First-principles data

With r2SCAN+rVV10, we obtain for 1L CuLaP2S6 (CuInP2S6 prototype) (uniform polarization reversal at fixed lattice, starting with the dipole pointing down, s is the path length over all atoms) (remark: not checked against measurements) a mobile cation height relative to the layer center, up positive, at s = 0.28 Å of 1.08 Å, a mobile cation height relative to the layer center, up positive, at s = 0.56 Å of 0.85 Å, a mobile cation height relative to the layer center, up positive, at s = 0.84 Å of 0.62 Å, a mobile cation height relative to the layer center, up positive, at s = 1.14 Å of 0.38 Å, a mobile cation height relative to the layer center, up positive, at s = 1.43 Å of 0.18 Å and a mobile cation height relative to the layer center, up positive, at s = 1.7 Å of 0.00 Å.